Computed values

Crystal & Case & Functional & Remark & Result \\
\hline
a free-standing (001) film of 6 cation layers cut from monoclinic (P21/c) HfO2 & with 2 × (O replaced by NH) on each face per 26 Å² cell & LDA on r²SCAN+rVV10 geometries & not checked against measurements & specific surface energy (mean of both faces, relative to the crystal and free NH3 and H2O at 0 K) 3.1 J/m²; total energy referenced to the monoclinic (P21/c) bulk crystal and isolated NH3 and H2O at T = 0 K 838.8 meV per cation; substitution energy relative to the clean slab, per O replaced by NH, with NH3 as reactant and H2O as by-product (negative if exothermic) 0.881 eV \\
isolated slab with 6 metal-atom layers built from bulk P21/c Hf0.5Zr0.5O2 in the (001) orientation & planes occupied alternately by Hf and Zr, each termination modified by 1 × (2 N instead of 3 O) in a 27 Å² cell & r²SCAN+rVV10 & not checked against measurements & specific surface energy (mean of both faces, relative to the crystal and free NH3 and H2O at 0 K) 5.4 J/m²; total energy referenced to the monoclinic (P21/c) bulk crystal and isolated NH3 and H2O at T = 0 K 1481.6 meV per cation; energy of the parent bulk crystal relative to the bulk monoclinic (P21/c) phase 0.4 meV per cation; formation energy from the clean slab per 2 N substituted for 3 O (NH3 consumed, H2O released, negative if exothermic) 5.692 eV; magnitude of the vacuum potential step across the slab 0.07 eV; ionisation potential shift relative to the clean slab (measured from the bulk valence band maximum, averaged over the two faces) 0.31 eV \\
free-standing ZrO2 slab (parent phase: polar orthorhombic Pca21, orientation: (001), cation layers: 12) & c-axis polarization, per 27 Å² cell: 1 extra OH⁻ on the positive side, 1 extra H⁺ on the negative side & LDA on r²SCAN+rVV10 geometries & not checked against measurements & specific surface energy (mean of both faces, relative to the crystal and free H2O at 0 K) 1.3 J/m²; energy measured from the monoclinic (P21/c) bulk and a reservoir of free H2O at 0 K 215.6 meV per cation; energy of the parent bulk crystal relative to the bulk monoclinic (P21/c) phase 40.1 meV per cation \\